Crystal; Symmetry; System; Functional; Total magnetic moment difference (cell with one vacancy minus perfect cell) [Bohr magnetons]
orthorhombic Mg6Rh; Cmcm; neutral Rh vacancy; r2SCAN; 0.00